First-principles data

crystal & space group & system & theory & remark & result \\
\hline
interstitial P atom beneath the tetragonal MoSi₂(112) surface with Si termination & - & energetically most favourable site up to 2.15 Å into the slab, at 1.2 P atoms per square nanometre & rev-vdW-DF2 & a host atom moved far off its site; metastable, as a structure with a displaced host atom lies over 1 eV lower & largest displacement of a host atom 1.22 Å; strain energy of the host lattice 4.67 eV \\
gaseous GaMe2I & - & - & PBE0-D3(BJ) & - & Ga-C distance (centre to ligand) 1.945 Å; Ga-I distance (centre to ligand) 2.520 Å; intrinsic atomic orbital charge on the central Ga 0.76 e; Bader charge on the central Ga 1.25 e \\
SiC & F-43m & coherent twin boundary on (111), a rotation twin & PBEsol on r2SCAN geometries & not checked against measurements & fault energy -14.0 mJ/m² \\
bromellite (beryllium oxide) & - & Ge dopant on a Be site (Ge_Be), charge state +2 & PBEsol (partly with r2SCAN force constants) + T-matrix & not checked against measurements; the defect's scattering is probably a little low; a weak resonance can come from the cell's size & resonant phonon-scattering frequency 5.0 THz \\
β-silicon nitride & - & Pt dopant on a Si site (Pt_Si), charge state 0 & r2SCAN & - & Bader charge of N (one atom 1.9 Å from the defect's centre) -1.75 e; Bader charge of N (mean over 2 atoms 2.0 Å from the defect's centre) -1.88 e; Bader charge of N (one atom 2.1 Å from the defect's centre) -1.87 e; Bader charge of N (one atom 2.5 Å from the defect's centre) -2.16 e; Bader charge of Si (one atom 2.7 Å from the defect's centre) 3.08 e; Bader charge of Si (mean over 2 atoms 2.9 Å from the defect's centre) 3.08 e \\
SiHCl₃ + Si₂Cl₆ → SiHCl₂SiCl₃ + SiCl₄ (silylation, gas phase) & - & - & PBE0-D3(BJ)//ωB97X-D3(BJ) & not checked against measurements & activation enthalpy at 298 K (from separated reactants, singlet path) 275.0 kJ/mol \\
amorphous SiO₂ with 4.1 OH/nm² & - & inhibitor layer of (3-aminopropyl)triethoxysilane (bound by APTES + H* → SiC7H18NO2* + C2H6O), simulation cell cross-section 1.45 nm² & r2SCAN+rVV10 & this method missed its lab check on layers' densities and losses; one patch of a glass that a learned potential made; the slab has a lower form & saturation coverage (until sites run out or further molecules gain over 0.6 eV less than the first) 1.4 molecules per nm² \\
the reaction Hf(NH)Br2* → Hf(HBr)NBr* on Hf/N-terminated HfN(100) & - & - & harmonic transition-state theory on rev-vdW-DF2 & this method missed its lab check on barriers; the program warned about an electronic state; probably too high; only an estimate, as no saddle converged & log10 of the forward rate constant in s⁻¹ (200 °C) -19.4; log10 of the forward rate constant in s⁻¹ (300 °C) -13.5; log10 of the forward rate constant in s⁻¹ (400 °C) -9.4; log10 of the backward rate constant in s⁻¹ (300 °C) 10.8 \\
an isolated pair of neutral Ni and Sn atoms & - & lowest electronic state found & scalar-relativistic r2SCAN & - & energy of the next electron configuration found above the lowest (1.3 Å apart) 0.14 eV; energy of the next electron configuration found above the lowest (1.4 Å apart) 0.42 eV; energy of the next electron configuration found above the lowest (1.5 Å apart) 0.08 eV; energy of the next electron configuration found above the lowest (1.6 Å apart) 0.40 eV; energy of the next electron configuration found above the lowest (1.8 Å apart) 0.73 eV; energy of the next electron configuration found above the lowest (2 Å apart) 0.57 eV \\
bixbyite indium oxide & No. 206 & Zn–F defect pair (Zn_In–F_O), charge 0, on the In site with 6 O at 2.13 to 2.23 Å, atom: Zn with 5 O at 2.04 to 2.23 Å and 1 F at 2.61 Å, part of the defect & r2SCAN ΔSCF & such values missed their lab check, which had only other elements & core-level Zn 2p binding-energy shift (relative to Zn on In's site at charge -1) 0.58 eV; initial-state part of the Zn 2p shift (relative to Zn on In's site at charge -1) 0.65 eV; final-state (screening) part of the Zn 2p shift (relative to Zn on In's site at charge -1) -0.07 eV \\
gas-phase dissociative electron attachment e⁻ + P(OMe)2 → P(OMe)⁻ + OCH3 & - & - & B2GP-PLYP-D3(BJ)//ωB97X-D3(BJ) & not checked against measurements & thermochemical threshold energy at 0 K 2.99 eV \\
wz-AlN:Mg,V with 33.3% Mg and 16.7% V as percentages of all cation sites & - & fully relaxed, single Al₂₄Mg₁₆V₈N₄₈ SQS, single domain & LDA & the same calculation in r2SCAN+rVV10 missed its lab check; the gap is narrow, which makes responses unsure; functionals disagree widely & piezoelectric constant d33 32.4 pm/V; piezoelectric constant d33,f of a clamped film (along c) 17.20 pm/V \\